Within r2SCAN+rVV10, the Zr3In (210) surface [P4/mmm] is found to have an E_vac − EF of 3.8 eV.

Within DFT-r2SCAN, the Ag3In2 (10-11) surface [P-3m1] is found to have an E_vac − EF of 4.2 eV.

The (100) surface of CaNi4P2 [P42/mnm] (no spin) was studied in DFT-r2SCAN, where its E_vac − EF equals 2.7 eV.

The (112) surface of TaCo2B2 [I4/mmm] (no spin) was studied in DFT-r2SCAN, where its E_vac − EF equals 5.0 eV.

Within DFT-r2SCAN, the (01-12) surface of Nb4W2Mo3 [P-3m1] is found to have an E_vac − EF of 4.3 eV.

Within DFT-r2SCAN, the Co2NiGe2 (013) surface [Pmma] is found to have an E_vac − EF of 4.7 eV.

the Nd2Rh3Al9 (010) surface [Cmcm] was studied in DFT-r2SCAN, where its E_vac − EF equals 3.4 eV.

Within DFT-r2SCAN, the HfNi2Si3 (116) surface [I4/mmm] (non-spin-polarized) is found to have an E_vac − EF of 4.6 eV.

Within r2SCAN+rVV10, the MgNiIn4 (102) surface [I4/mcm] (non-spin-polarized) is found to have an E_vac − EF of 4.1 eV.

The (21-30) face of elemental terbium (Tb) [P6_3/mmc] was studied in r2SCAN+rVV10, where its E_vac − EF equals 3.1 eV. Measurements on Tb (hcp, P63/mmc) find a work function of 3.09 eV (photoelectric).

Within DFT-r2SCAN, the V2Mn3Al (10-12) surface [P-3m1] is found to have an E_vac − EF of 4.5 eV.

Within DFT-r2SCAN, the CaCu5-type YCu5 (11-20) surface [P6/mmm] is found to have an E_vac − EF of 4.0 eV.

Within r2SCAN+rVV10, the Hf2Sb3Te (210) surface [Pnnm] is found to have an E_vac − EF of 4.3 eV.

Within DFT-PBEsol, the PdSbSe (100) surface [P2_13] is found to have an E_vac − EF of 4.7 eV.

Within DFT-PBEsol, the AlMo4S8 (100) surface [F-43m] is found to have an E_vac − EF of 5.0 eV.

Within r2SCAN+rVV10, the Hg3In4S (100) surface [Cmmm] is found to have an E_vac − EF of 4.0 eV.